a free-standing (011) film of 7 cation layers cut from monoclinic (P21/c) HfO2, bare / one-shot HSE06 on r2SCAN+rVV10 orbitals and geometries (remark: not checked against measurements; the k-mesh can miss a band edge) / surface ionization potential on the side where the vacuum level lies higher 7.25 eV / IE (lower-E$_{vac}$ face) 6.76 eV / electron affinity E$_{ea}$ of the termination with the higher vacuum energy 2.08 eV / electron affinity of the surface with the lower vacuum level 1.59 eV / calculated bandgap (counting any surface states) 5.17 eV
reaction MoCp(CO)(NO)* → MoCp(NO)* + CO* on Mo(111) / harmonic transition-state theory on rev-vdW-DF2 (remark: this method missed its lab check on barriers; a reactant or product has no intact minimum; further bonds break past the saddle) / log10(k$_f$/s⁻¹) at 200 °C 12.2 / log10(k$_f$/s⁻¹) at 300 °C 12.2 / log10(k$_f$/s⁻¹) at 400 °C 12.3
gallium zinc oxide (amorphous, 1 Ga per 2 Zn), Zn atom (bonded to 4 O at 1.89 to 2.21 Å), quenched sample no. 2, free of defects / DFT-r2SCAN (remark: such values missed their lab check; a learned potential made the glass) / nuclear quadrupole coupling constant C_Q of ⁶⁷Zn 37.3 MHz / EFG tensor asymmetry 0.30
gaseous TeS, name: tellurium monosulfide / binary-encounter-Bethe (BEB) theory on Hartree-Fock orbitals with an ωB97M-V threshold (remark: not checked against measurements) / total electron-impact ionization cross section at 70 eV 8.93 Å² / total electron-impact ionization cross section at 100 eV 8.11 Å² / total electron-impact ionization cross section at 200 eV 5.83 Å² / total electron-impact ionization cross section at 500 eV 3.17 Å² / total electron-impact ionization cross section at 1000 eV 1.86 Å²
amorphous SiO$_2$ with 4.1 OH per 100 Å² of surface, reaction O-H* + HfCl4 → O-HfCl3* + HCl at a full inhibitor layer of butyl(dimethylamino)dimethylsilane (bound by SiMe2(nBu)(NMe2) + H* → SiC6H15* + C2H7N; 2.1 per nm²), A = 1.45 nm², P = 10 Pa / transition-state theory on HSE06-D3(BJ)//r2SCAN+rVV10 (remark: not checked against measurements; an unconfirmed saddle; one patch of a glass that a learned potential made; the slab has a lower form; with estimated vibrations) / Arrhenius activation energy of the surface reaction starting from the adsorbed state at 250 °C 0.92 eV / base-10 logarithm of the unimolecular rate constant from the adsorbed state in s⁻¹ at 250 °C 4.2 / log10 k$_r$ (reverse reaction, k$_r$ in s⁻¹) at 250 °C 11.9 / log10 of the reactive sticking coefficient at 250 °C -4.1
Ru adatom on Au(2 ML)/Ru(0001), pseudomorphic / r2SCAN+rVV10 (remark: the added element's arrangement is assumed) / closest Au separation at the diffusion saddle point (lowest-barrier hop) 2.67 angstrom / adatom z coordinate at the saddle point of the easiest hop, with the clean surface's topmost atom at z = 0 2.01 angstrom / Bader charge at the transition state of the lowest-barrier hop 0.47 e / magnitude of the adatom's Hirshfeld magnetic moment (spin only) at the easiest hop's transition state 2.79 μB
Si3Ge (P-4m2) with Al on 12.5% of the Ge sites (1.5×10²¹ cm⁻³), ordered alloy, periodic array of neutral dopants, at the undoped r2SCAN lattice, site symmetry -42m / DFT-r2SCAN (remark: not checked against measurements) / average Al nearest-neighbor distance 2.421 angstrom / off-site displacement of the aluminum atom 0.00 angstrom / ⟨d$_{NN}$⟩ of the replaced atom in the pure host 2.396 angstrom
initially bare wurtzite ZnO(10-10), after replacing 4.5 O per nm² by 2 Br each, reaction O(surface) + Br2(g) → 2 Br(surface) + 1/2 O2(g), 1.34 nm² cell / HSE06//r2SCAN+rVV10 (remark: not checked against measurements; a rebuilt layer, which a real surface needn't reach) / ΔE$_r$ averaged over coverage from 0 to this value -0.75 eV
InGaZnO$_4$ (amorphous, low density, 5.24 g/cm³), O atom (neighbours Ga at 1.87 Å (which has 3 O), In at 2.11 Å (4 O), In at 2.22 Å (4 O); 2.26 Å from the defect) at an O vacancy holding one H (charge +1; as H on metal; the missing O was bonded to 1 In, 1 Ga and 1 Zn; nearest metals Ga at 1.6 Å, Zn at 2.1 Å, In at 2.5 Å, Zn at 3.0 Å and In at 3.6 Å) / HSE06 on r2SCAN geometries (remark: such values missed their lab check; a learned potential made the glass; the sign means little, as η is near 1) / C_Q (e²qQ/h) of ¹⁷O -3.88 MHz / EFG tensor asymmetry 0.96
monoclinic (P21/c) HfO2 with Fe on 12.5% of the cation sites and compensating vacancies on 3.12% of the O sites, stress-free, one quasi-random Hf28Fe4O62 cell / DFT (LDA) (remark: not checked against measurements) / smallest of the three pseudocubic lattice parameters 5.043 angstrom / pseudocubic lattice parameter b$_{pc}$, with a$_{pc}$ ≤ b$_{pc}$ ≤ c$_{pc}$ 5.102 angstrom / maximum pseudocubic lattice parameter 5.224 angstrom
amorphous oxide with a metal composition of In:Ga:Zn = 5:1:3, O atom (bonded to 2 In and 2 Zn at 1.98 to 2.24 Å), quenched sample no. 4, free of defects / LAK on r2SCAN geometries (remark: such values missed their lab check; a learned potential made the glass; the sign means little, as η is near 1) / C_Q (e²qQ/h) of ¹⁷O -1.52 MHz
bilayer of α-In2Se3-type In2S3 (fourfold side down) on α-In2Se3-type In2S3 (fourfold side up) in AcBbA CbBaC stacking, anion positions in capital letters, lowest atomic plane first / r2SCAN+rVV10 (remark: not checked against measurements; a layer's own planes slip at some shifts, so it may keep its form only by symmetry) / calculated bandgap 1.38 eV
amorphous In-Ga-Zn oxide (In:Ga:Zn = 1:3:6), O vacancy (charge +1; the missing O was bonded to 1 In, 1 Ga and 1 Zn; nearest metals In at 2.1 Å, Ga at 2.2 Å, Zn at 2.4 Å, Zn at 3.2 Å and Ga at 3.2 Å) / DFT-r2SCAN (remark: not checked against measurements; a learned potential made the glass; it may ionize in a larger cell; this form is never the stable one in HSE06) / overall ESR hyperfine broadening from In, Ga and H nuclei (standard deviation σ) 459.8 mT / square root of the second central moment of the full EPR spectrum due to In, Ga and H hyperfine interactions without the nucleus contributing most 32.7 mT / spin PR (fraction of the ~150-atom supercell) 0.044
an isolated pair of neutral S and Kr atoms, lowest electronic state found, the interaction energy over the bare nuclei's repulsion / scalar-relativistic r2SCAN (remark: not checked against measurements) / screening function Φ(R = 1.8 Å) 0.000802 / screening function Φ(R = 2 Å) 0.000425 / screening function Φ(R = 2.2 Å) 0.000310 / screening function Φ(R = 2.4 Å) 0.000273 / screening function Φ(R = 2.6 Å) 0.000139 / screening function Φ(R = 2.8 Å) 6.54e-05
CH3OH adsorbed on Ni/Si-terminated NiSi(111) / detailed balance with unit sticking on optB88-vdW//rev-vdW-DF2 (remark: the same calculation in rev-vdW-DF2 missed its lab check on binding energies) / base-10 logarithm of the desorption rate constant in s⁻¹ at 200 °C 8.2 / base-10 logarithm of the desorption rate constant in s⁻¹ at 300 °C 9.6 / base-10 logarithm of the desorption rate constant in s⁻¹ at 400 °C 10.5
AlCpI2 adsorbed on Al-terminated Al3Ti(110) / optB88-vdW//rev-vdW-DF2 (remark: the same calculation in rev-vdW-DF2 missed its lab check on binding energies; some starts fell apart, so it may be short-lived) / harmonic Gibbs free energy of adsorption at 10 Pa and 200 °C -1.02 eV / harmonic Gibbs free energy of adsorption at 10 Pa and 300 °C -0.74 eV / harmonic Gibbs free energy of adsorption at 10 Pa and 400 °C -0.47 eV